DFT results

At the LAK on r2SCAN geometries level, an O atom (bonded to 2 In and 1 Zn; 2.93 Å from the defect) at an O vacancy holding one H (charge -1; as H on metal; the missing O was bonded to 1 In, 1 Ga and 2 Zn; nearest metals Ga at 1.7 Å, Zn at 2.1 Å, In at 2.5 Å, Zn at 2.9 Å and Zn at 3.5 Å) in amorphous multicomponent oxide with In, Ga and Zn cations in a mole ratio of 4:2:3 (remark: such values missed their lab check; a learned potential made the glass; it may ionize in a larger cell; metals trap two of the electrons, and in HSE06 such forms are almost never as stable as charge +1) shows a quadrupole coupling C_Q of ¹⁷O of 3.70 MHz.
At the harmonic transition-state theory on r2SCAN+rVV10//rev-vdW-DF2 level, Al(CH3)Cl2(ads) → Al(CH3)Cl(ads) + Cl(ads) on the Ni(111) surface (remark: the same calculation in rev-vdW-DF2 missed its lab check on barriers; a bond is so stretched that an adsorbate may be little more than its pieces) shows a log10 of the forward rate constant in s⁻¹ (200 °C) of 11.8, a log10 of the forward rate constant in s⁻¹ (300 °C) of 11.9 and a log10 of the forward rate constant in s⁻¹ (400 °C) of 12.0.
According to HSE06//r2SCAN+rVV10, the reaction O(surface) + F2(g) → 2 F(surface) + 1/2 O2(g) on restructured a-SiO2 with F after substituting 2 F for each of 2.1 O atoms per nm² (cell area 1.45 nm²) (remark: not checked against measurements; one patch of a glass that a learned potential made) has a mean reaction energy (from zero up to this coverage) of -4.23 eV.
According to RPBE//rev-vdW-DF2, Rh(C2H5)Cl2 adsorbed on the Al/Rh-terminated RhAl(110) surface (remark: the same calculation in rev-vdW-DF2 missed its lab check) has a formation energy (against Rh(s), CH4(g), HCl(g) and H2(g)) of 1.00 eV.
According to HSE06 hybrid DFT, Co on Sn's site in rutile SnO2 (P42/mnm) (remark: less sure for a partly filled d or f shell; the host's gap may be too narrow; this method missed its lab check) has a transition level above valence band (0/-1) of 1.06 eV and a transition level below conduction band (0/-1) of 1.80 eV.
According to B2GP-PLYP-D3(BJ)//ωB97X-D3(BJ), the gas-phase dissociation TeEtF → TeF + C2H5 (remark: not checked against measurements) has a bond dissociation energy at 0 K of 2.19 eV.
According to RPBE ΔSCF on r2SCAN+rVV10 geometries, a Hf atom (bonded to 4 F, and to 2 Cu of the surface) of intact adsorbed HfF4 on adsorbate-free Cu (111) facet (θ = 1.14 nm⁻²) (remark: its lab check passed, but had no case like this; its calibration, in a metal, may not carry over; less sure for a transition metal in a compound) has a core-level Hf 4f7/2 binding energy (from the Fermi level, calibrated to one measured line) of 16.40 eV.
According to harmonic transition-state theory on r2SCAN+rVV10//rev-vdW-DF2, the elementary step SiHF3* → SiF3* + H* at the Si/Ti-terminated (0001) surface of Ti5Si3 (remark: the same calculation in rev-vdW-DF2 missed its lab check on barriers; run without spin, with rev-vdW-DF2's change with spin added; the program warned about an electronic state; the barrier may be too low, as DFT didn't follow the whole path; it probably has a faster way to split) has a log10 of the forward rate constant in s⁻¹ (200 °C) of 9.4, a log10 of the forward rate constant in s⁻¹ (300 °C) of 10.1, a log10 of the forward rate constant in s⁻¹ (400 °C) of 10.6, a log10 of the backward rate constant in s⁻¹ (300 °C, per site at unit coverages) of 0.3 and a log10 of the reaction probability per collision from the gas (300 °C) of 0.0.
According to transition-state theory on HSE06-D3(BJ)//r2SCAN+rVV10 with a ωB97M-V cluster correction, the etch step (*Si)SiI3 → *SiI + SiI2(g) (SiI2 leaving) on Si(111), with one H on each top Si atom (1.15 nm² cell) (remark: r2SCAN+rVV10 missed its lab check on barriers) has a log10 of the rate constant of crossing the barrier in s⁻¹ (25 °C) of -13.1, a log10 of the rate constant of crossing the barrier in s⁻¹ (250 °C) of -1.9 and a log10 of the rate constant of crossing the barrier in s⁻¹ (600 °C) of 4.1.
According to r2SCAN meta-GGA, interstitially incorporated Ir in amorphous Cu50Ta50 (relaxed from the largest voids, site-averaged) (remark: a learned potential made the glass) has a Bader charge of Ir (at the easiest hop's saddle) of -1.40 e, a Bader volume of Ir (at the easiest hop's saddle) of 20.0 Å³, a magnetic moment of Ir (at the easiest hop's saddle) of 0.0 μB and a distance from Ir to its nearest atom (at the easiest hop's saddle) of 2.44 Å.
At the a collision-limit estimate on r2SCAN-D4//PBE0-D3(BJ) level, the gas-phase reaction Ti(NMe2)3(acac) → Ti(NMe2)3 + acac (acac: acetylacetonato) (remark: not checked against measurements) shows a log10 of an upper bound on the high-pressure rate constant in s⁻¹ (200 °C) of -27.4, a log10 of an upper bound on the high-pressure rate constant in s⁻¹ (300 °C) of -19.0 and a log10 of an upper bound on the high-pressure rate constant in s⁻¹ (400 °C) of -13.0.
At the ωB97M-V//ωB97X-D3(BJ) level, dissociative electron attachment to gas-phase Zr(SiH3)4 producing Zr(SiH3)3⁻ and SiH3 (remark: not checked against measurements) shows a thermochemical threshold energy at 0 K of 0.19 eV.
According to rev-vdW-DF2//r2SCAN+rVV10, the reaction N(surface) + 3 HCl(g) → 3 Cl(surface) + NH3(g) on β-Si3N4(10-10) (bare starting surface) after loss of 0.8 N/nm² and uptake of 3 Cl per N lost (cell area 1.32 nm²) (remark: not checked against measurements; a rebuilt layer, which a real surface needn't reach) has a mean reaction energy (from zero up to this coverage) of -7.18 eV.
According to DD-PBE0 on HSE06 geometries, the point defect N(Ga) in hexagonal GaN (charge +3, spin 1/2, about Cs symmetry, nucleus: N with 3 Ga at 1.92 to 1.95 Å, with the most spin) has an isotropic ¹⁴N hyperfine coupling a of 29.0 MHz, an axial ¹⁴N hyperfine coupling b (A∥ = a + 2b) of 38.4 MHz, a quadrupole coupling eQVzz/h of ¹⁴N of 4.42 MHz and a net spin on the atom (in its Voronoi cell) of 0.844 electrons.
At the ωB97M-V/SMD//B3LYP-D4 level, Al-N bond breaking by Cl⁻(aq) in AlN modeled as an Al(OH)2(H2O)-NHAl(OH)2(H2O) cluster (3 additional explicit water molecules, 1 M etchant, pathway in which the metal first binds the incoming group) (remark: this method missed its lab check; the metal has fewer neighbors than in many solids, so may react far more easily than its film; the metal may hold too few waters; ωB97M-V's barriers on metals are below measured ones; forms with a further bridge, which can be much lower, were left out) shows a gas-phase electronic part of the Gibbs energy barrier at 25 °C of -152.4 kJ/mol, a continuum solvation part of the Gibbs energy barrier at 25 °C of 137.7 kJ/mol, a zero-point part of the Gibbs energy barrier at 25 °C of 9.7 kJ/mol, a thermal enthalpy part of the Gibbs energy barrier at 25 °C of -3.1 kJ/mol and an entropic (-TΔS) part of the Gibbs energy barrier at 25 °C of 61.3 kJ/mol.
At the PBE0-D3(BJ)//ωB97X-D3(BJ) level, the product complex for the gas-phase ligand-exchange reaction RhF6 + AlCl3 → RhClF5 + AlCl2F (spin multiplicity 4) (remark: not checked against measurements) shows an enthalpy at 298 K relative to the separated reactants of -258.7 kJ/mol.
At the r2SCAN meta-GGA level, a freestanding 0.77-nm-diameter nanowire oriented along the [111] direction of Au (Fm-3m) (19-atom repeat unit, axial transport at 300 K, atomic-sphere projection) (remark: partly reconstructed from the ideal cut) shows a share of the ballistic conductance (on the undercoordinated atoms) of 90.0 %.
At the r2SCAN+rVV10 level, hydroxylated anatase TiO2(001), with 4.7 terminal OH per nm², after adsorbing 0.8 HCl per nm² (1.28 nm² cell) (remark: a rebuilt layer, which a real surface needn't reach; from a provisional projection) shows a mean H-O ICOHP (added H bonded to 1 O) of -9.38 eV and a mean H-O bond order ICOBI (added H bonded to 1 O) of 0.78.
At the RPBE ΔSCF on r2SCAN+rVV10 geometries level, a C atom (bonded to H, 2 C and Ru, and to Ir of the surface) of intact adsorbed RuCp2 on Ir(111), with a quarter layer of O in fcc hollows (2×2) (coverage 0.98 per nm²) (remark: its lab check passed, but had no case like this; partly dissociated, with a bond stretched by over 18%) shows a core-level C 1s binding energy (from the Fermi level, calibrated to one measured line) of 285.06 eV.
According to CCSD(T)//ωB97X-D3(BJ), ion-pair production in the gas phase (e + ZrH3Cl → ZrH2Cl⁺ + H⁻ + e) (remark: not checked against measurements) has a thermochemical threshold energy at 0 K of 9.82 eV.
At the r2SCAN ΔSCF on r2SCAN+rVV10 geometries level, a Si atom (in C4H12N2Si; bonded to 2 N, and to 2 Ru and Al of the surface) of reacted SiH2(NMe2)2 (split into C4H12N2Si (on Al and Ru) and 2 × H (on Ru)) on bare RuAl(110) (coverage 1.00 per nm²) (remark: its lab check passed, but had no case like this; other products may be lower) shows a core-level Si 2p3/2 binding energy (from the Fermi level, calibrated to one measured line) of 100.02 eV.
At the r2SCAN+rVV10//rev-vdW-DF2 level, the process 1/2 Ga2(NiPr2)2H4 (solid) → GaC6H16N (gas) (molecular crystal, SG C2/c, 2 f.u./primitive cell, hypothetical packing modeled on the Al analog) (remark: the same calculation in rev-vdW-DF2 missed its lab check on differences between like compounds) shows a static sublimation energy (no vibrations) of 137.0 kJ/mol and a sublimation enthalpy at 298 K of 130.4 kJ/mol.
According to RPBE//rev-vdW-DF2, the decomposition of adsorbed Al(acac)(CH3CH(CH2)CH3)2 to adsorbed Al(acac)(CH3CH(CH2)CH3) and adsorbed CH3CH(CH2)CH3 on the Al/Ni-terminated (110) surface of NiAl (acac: acetylacetonate) (remark: the reactant is unbound in this method, so this means little) has an activation barrier from the adsorbed reactant of 0.65 eV.
At the ωB97M-V//ωB97X-D3(BJ) level, dissociative electron capture by Ru(PF3)2 in the gas phase giving Ru(PF3) + PF3⁻ (remark: not checked against measurements; a ground state's spin is unsure) shows a thermochemical threshold energy at 0 K of 1.88 eV.
At the rev-vdW-DF2//r2SCAN+rVV10 level, a neutral Ga atom on Si's site in chlorine-covered silicon (001) 2×1 surface (surface supercell of 2.36 nm²) (remark: r2SCAN+rVV10 missed its lab check) shows a segregation energy from the ninth atomic layer to the top atomic layer (negative if favourable) of -0.10 eV, a segregation energy from the ninth atomic layer to the second atomic layer (negative if favourable) of 0.00 eV, a segregation energy from the ninth atomic layer to the third atomic layer (between the dimer rows) (negative if favourable) of -0.15 eV, a segregation energy from the ninth atomic layer to the third atomic layer (under a dimer row) (negative if favourable) of 0.10 eV, a segregation energy from the ninth atomic layer to the fourth atomic layer (between the dimer rows) (negative if favourable) of -0.10 eV and a segregation energy from the ninth atomic layer to the fourth atomic layer (under a dimer row) (negative if favourable) of 0.09 eV.
At the ωB97M(2)//PBE0-D3(BJ) level, the gas-phase reaction ZnCl(OH) → ZnCl + OH (remark: not checked against measurements) shows a bond dissociation enthalpy at 298 K of 409.9 kJ/mol.
At the ωB97X-D3(BJ) level, gaseous InMe3(py)⁻ (doublet, anion of: trimethyl(pyridine)indium) shows a zero-point energy of 5.218 eV.
At the DD-RSH-CAM level, Ga on Ce's site in ceria (CeO2) (Fm-3m) shows a distance from the Ga atom to its nearest neighbour, O (charge +3) of 1.90 Å, a displacement of the Ga atom from the lattice site (charge +3) of 0.93 Å, a distance from the Ga atom to its nearest neighbour, O (charge +2) of 1.91 Å, a displacement of the Ga atom from the lattice site (charge +2) of 0.88 Å, a distance from the Ga atom to its nearest neighbour, O (charge +1) of 1.94 Å and a displacement of the Ga atom from the lattice site (charge +1) of 0.71 Å.
According to harmonic transition-state theory on rev-vdW-DF2, the elementary step CHOH* → HCO* + H* at the Ni/Si-terminated (111) surface of NiSi (remark: this method missed its lab check on barriers) has a log10 of the forward rate constant in s⁻¹ (200 °C) of 9.6, a log10 of the forward rate constant in s⁻¹ (300 °C) of 10.2, a log10 of the forward rate constant in s⁻¹ (400 °C) of 10.6 and a log10 of the backward rate constant in s⁻¹ (300 °C, per site at unit coverages) of -1.0.
At the r2SCAN-D4//ωB97X-D3(BJ) level, gaseous MoCpCl(CO)2 (name: dicarbonylchloro(cyclopentadienyl)molybdenum) (remark: not checked against measurements) shows an anion vertical detachment energy of 2.41 eV.
At the rev-vdW-DF2 level, CH2C(O)CHCCH adsorbed on the Al/Ir-terminated IrAl(110) surface shows a shortest bond from adsorbate C to surface Ir of 2.08 Å, a shortest bond from adsorbate C to surface Al of 2.24 Å, a shortest bond from adsorbate O to surface Al of 1.85 Å, a longest C-C bond length within the adsorbate of 1.48 Å and a C-O bond length within the adsorbate of 1.32 Å.
According to PBEsol on HSE06 geometries, interstitial Fe in 4H-SiC (P63mc) (4H polytype, charge 0, spin 1, about C3v symmetry, nucleus: Si with 4 C at 1.81 to 1.89 Å, 3.86 Å from the atom with the most spin, mean of 3 alike) has a net spin on the atom (in its Voronoi cell) of 0.006 electrons.